Simulation summary

bare (0001) face of ruthenium, reaction HfCp(NMe2)3 → C11H22HfN3* + H* (by C-H scission; HfCp(NMe2)3 = (cyclopentadienyl)tris(dimethylamido)hafnium), supercell area of 1.01 nm² / r2SCAN+rVV10 (remark: crowded by its periodic images) / Bader charge of the reacting Ru atom at the transition state: 0.03 e / Bader charge of the reacting C atom at the transition state: 0.21 e / Bader charge of the reacting H atom at the transition state: -0.03 e